Calculations on outward diffusion of C at the Ti(0001) surface (1.9 C atoms/nm², from its most stable site up to 2.15 Å deep to that on the surface) with BEEF-vdW + harmonic transition-state theory on rescaled rev-vdW-DF2 geometries and vibrations (remark: the same calculation in rev-vdW-DF2 missed its lab check; magnetic, but relaxed without spin) yield a log10 of the rate constant in s⁻¹ (200 °C) of 4.1, a log10 of the rate constant in s⁻¹ (300 °C) of 5.7 and a log10 of the rate constant in s⁻¹ (400 °C) of 6.9. Calculations on gaseous HfOCl2 (name: dichlorooxohafnium) with binary-encounter-Bethe (BEB) theory on G0W0 levels//ωB97X-D3(BJ) (remark: not checked against measurements) yield a total electron-impact ionization cross section at 100 eV of 12.2 Å², a total electron-impact ionization cross section at 200 eV of 9.71 Å², a total electron-impact ionization cross section at 500 eV of 5.70 Å² and a total electron-impact ionization cross section at 1000 eV of 3.46 Å². Calculations on interstitial H near the interface of Si4O5N2 on Si(001) (0.0 Å into the amorphous Si4O5N2 from interface 1, bonded to 1 Si at charge +1, bonded to 1 Si at charge -1, Fermi level at the VBM of Si, against H2 molecules) with HISS (remark: one site in one model; includes a wider rearrangement of the stack; not checked against measurements) yield a formation energy (charge +1) of -0.49 eV. Calculations on a Mo atom (bonded to 2 O and 2 Cl, and to O of the surface) of intact adsorbed MoO2Cl2 on bare wurtzite ZnO(10-10) surface (coverage 0.75 per nm²) with PBEsol ΔSCF on r²SCAN+rVV10 geometries (remark: not checked against measurements; partly dissociated, with a bond stretched by over 18%; at best metastable, as a reacted form is lower; less sure, as electrons probably drifted into a level that the hole pulls down; less sure for a transition metal in a compound) yield a core-level Mo 3d5/2 binding-energy shift (relative to Mo bonded to 2 O and 2 Cl in gaseous MoO2Cl2) of -2.11 eV. Calculations on a sulfur-for-nitrogen substitution in wurtzite AlN (P6<sub>3</sub>mc, No. 186) (charge 0, spin 1/2, about Cs symmetry, nucleus: Al with 4 N at 1.90 to 1.93 Å, 2.66 Å from the atom with the most spin, mean of 2 alike) with DD-PBE0 on HSE06 geometries (remark: the isotropic part lacks core polarization) yield an isotropic ²⁷Al hyperfine coupling a of 13.2 MHz and an axial ²⁷Al hyperfine coupling b (A∥ = a + 2b) of 9.47 MHz. Calculations on tetragonal (P42/nmc) HfO<sub>2</sub> co-doped with La on 3.12% and Y on 3.12% of the cation sites, with compensating vacancies on 1.56% of the O sites (stress-free, one quasi-random Hf30LaYO63 cell) with r²SCAN+rVV10 (remark: the tetragonal cell is distorted, and is tetragonal only on average) yield a density of 10.212 g/cm³ and an effective polar phonon frequency of 251 cm-1. Calculations on InAs (F-43m) at a substitutional Zr doping level of 5.6×10²⁰ cm⁻³ (In-site dopant fraction x = 3.12%) (periodic array of neutral dopants, at the undoped r2SCAN+rVV10 lattice, site symmetry 222, no spin-orbit coupling) with TASK on r²SCAN geometries (remark: not checked against measurements; another form is close in energy, and other methods may prefer it; dopant states pin the Fermi level, so the carrier count is an estimate) yield a dopant scattering potential for electrons (rms matrix element times cell volume, between states 0.90 Å⁻¹ apart and 1.27 eV from the band edge) of 130 eV Å³. With r²SCAN-D4/SMD//B3LYP-D4 with no outer waters, we obtain for the aqueous conversion of [AsO(C6H4O2)]⁻ (trigonal pyramidal, singlet, ligand bound by 2 phenolic O) to [As(C6H4O2)(OH)2]⁻ (seesaw, singlet, ligand bound by 2 phenolic O) (balanced by liquid water; ligand, in any protonation state: catecholate) (remark: not checked against measurements) a standard Gibbs energy change at 25 °C of 11.0 kJ/mol.